DFT results

We ran HSE06 hybrid DFT on the point defect S_O in ordered Hf0.5Zr0.5O2 (Pc, no. 7) (polar orthorhombic phase, Hf and Zr in alternate (001) planes, charge +3, spin 1/2, on the O site with 2 Hf and 1 Zr at a mean 2.11 Å, about C1 symmetry, nucleus: Zr with 7 O at 1.97 to 2.37 Å, 4.38 Å from the atom with the most spin) (remark: this charge is never the stable one; the isotropic part lacks core polarization) and found that its axial hyperfine parameter b of ⁹¹Zr (defined by A∥ = a + 2b) is -4.75 MHz. When a nearest-neighbor Si_Hf–Zr_Hf pair in hafnia (Pca2_1, no. 29) (charge -1, spin 1/2, about C1 symmetry, nucleus: Zr with 7 O at 2.06 to 2.26 Å, part of the defect, 3.26 Å from the atom with the most spin) is calculated with r2SCAN on HSE06 geometries (remark: the electron may be partly the host's own; the isotropic part lacks core polarization; in a test radical the isotropic part was over 25% off the all-electron value), the axial hyperfine parameter b of ⁹¹Zr (defined by A∥ = a + 2b) is 0.15 MHz. When a nearest-neighbor Cl_O–H_i pair in monoclinic zirconium dioxide (P2_1/c, no. 14) (charge -1, spin 1/2, on the O site with 3 Zr at a mean 2.09 Å, about C1 symmetry, nucleus: Zr with 6 O at 2.12 to 2.30 Å and 1 Cl at 2.47 Å, with the most spin) is calculated with r2SCAN on HSE06 geometries (remark: hardly checked against measurements for such a metal; the orbital term is left out, and may be large; the isotropic part lacks core polarization; in a test radical the isotropic part was over 25% off the all-electron value), the axial hyperfine parameter b of ⁹¹Zr (defined by A∥ = a + 2b) is 8.93 MHz. When the point defect Y_Zr in zirconium orthosilicate (I4_1/amd, no. 141) (charge 0, spin 1/2, about C1 symmetry, nucleus: Zr with 8 O at 2.06 to 2.31 Å, 2.13 Å from the atom with the most spin) is calculated with HSE06 hybrid DFT (remark: the defect's images may have set the spin's place; the isotropic part lacks core polarization), the axial hyperfine parameter b of ⁹¹Zr (defined by A∥ = a + 2b) is 0.54 MHz. When a nearest-neighbor Zr_La–O_i pair in hexagonal lanthana (P-3m1, no. 164) (charge +2, spin 1/2, about C1 symmetry, nucleus: Zr with 6 O at 2.05 to 2.33 Å, part of the defect, 2.33 Å from the atom with the most spin) is calculated with r2SCAN on HSE06 geometries (remark: the isotropic part lacks core polarization; in a test radical the isotropic part was over 25% off the all-electron value), the axial hyperfine parameter b of ⁹¹Zr (defined by A∥ = a + 2b) is 0.28 MHz.